Simulation summary

Within r2SCAN-L, LaSb<sub>2</sub>O<sub>4</sub>I in P4/mmm, no. 123 is found to have a hole eff. mass (directional harmonic avg.) of 0.641 mₑ.
CaMnSiCO<sub>6</sub> in R3, no. 146 was studied in GGA-PBEsol (remark: doubtful), where its hole eff. mass (directional harmonic avg.) equals 4.799 mₑ.
Within GGA-PBEsol, MgZn<sub>3</sub>Se<sub>4</sub> in Pm, no. 6 is found to have a hole eff. mass (directional harmonic avg.) of 0.318 mₑ, a Hill shear modulus of 23.05 GPa, a modulus of elasticity (Hill average) of 61.25 GPa, a ν<sub>VRH</sub> of 0.329 and a longitudinal wave speed c<sub>L</sub> in a polycrystal of 4.345 km/s.
Cd3HgS3Se in R3m was studied in r²SCAN, where its hole eff. mass (directional harmonic avg.) equals 0.270 mₑ.
Lu<sub>2</sub>Si<sub>2</sub>O<sub>7</sub> in Fd-3m, no. 227 was studied in HLE17 (remark: doubtful), where its hole eff. mass (directional harmonic avg.) equals 1.761 mₑ.
MgZnCd<sub>3</sub>Te<sub>5</sub> in P1, no. 1 was studied in r²SCAN, where its hole eff. mass (directional harmonic avg.) equals 0.268 mₑ, its Hill shear modulus equals 15.61 GPa, its modulus of elasticity (Hill average) equals 41.59 GPa, its maximum phonon frequency at Γ (simulation cell) equals 247.8 cm-1, its formation energy referenced to the I-4 phases of MgZn<sub>4</sub>Te<sub>5</sub> and MgCd<sub>4</sub>Te<sub>5</sub> equals 2.087 meV/atom and its ν<sub>VRH</sub> equals 0.332.
LuScSe2O6F2 in Pm was studied in GGA-PBEsol, where its hole eff. mass (directional harmonic avg.) equals 1.898 mₑ and its maximum phonon frequency at Γ (simulation cell) equals 850.2 cm-1.
Within GGA-PBEsol, NaHgSbTe4 in I-4 is found to have a hole eff. mass (directional harmonic avg.) of 0.898 mₑ, an elastic modulus C<sub>11</sub> of 15.59 GPa, an elastic modulus C<sub>12</sub> of 6.05 GPa, an elastic modulus C<sub>13</sub> of 6.95 GPa and an elastic modulus C<sub>33</sub> of 9.56 GPa.
Within r2SCAN+rVV10, Pb<sub>2</sub>SnBr<sub>6</sub> in R-3m, no. 166 is found to have a hole eff. mass (directional harmonic avg.) of 2.142 mₑ.
GaSbO<sub>4</sub> in P2<sub>1</sub>/c, no. 14 was studied in mTASK, where its hole eff. mass (directional harmonic avg.) equals 1.404 mₑ.
Within LDA, K<sub>3</sub>AuS<sub>2</sub> in R-3c, no. 167 (remark: doubtful) is found to have a hole eff. mass (directional harmonic avg.) of 4.187 mₑ.
Within GGA-PBEsol, NaAlTe<sub>2</sub> in R-3m, no. 166 (remark: doubtful: the gap is so narrow that the bands may be inverted) is found to have a hole eff. mass (directional harmonic avg.) of 0.376 mₑ.
Ba<sub>3</sub>SiSe<sub>2</sub>S<sub>2</sub>O in Cm, no. 8 was studied in GGA-PBEsol (remark: doubtful), where its hole eff. mass (directional harmonic avg.) equals 0.674 mₑ.
CsMg<sub>2</sub>GaSe<sub>4</sub> in I-42m, no. 121 was studied in GGA-PBEsol, where its hole eff. mass (directional harmonic avg.) equals 0.582 mₑ, its Hill shear modulus equals 12.93 GPa, its modulus of elasticity (Hill average) equals 34.59 GPa, its ν<sub>VRH</sub> equals 0.338 and its longitudinal wave speed c<sub>L</sub> in a polycrystal equals 3.542 km/s.
SrMgZn2HF7 in Amm2 was studied in GLLB-SC (remark: doubtful), where its hole eff. mass (directional harmonic avg.) equals 1.934 mₑ.
Within MS1, BaPbF<sub>2</sub>Br<sub>2</sub> in P4mm, no. 99 (remark: doubtful) is found to have a hole eff. mass (directional harmonic avg.) of 2.153 mₑ.